{"compound": "BaMgGa3", "space_group": "I-4m2", "system": "neutral B interstitial, 25-atom cell, from the pure elements", "method": "PBEsol", "formation enthalpy [eV]": 2.08}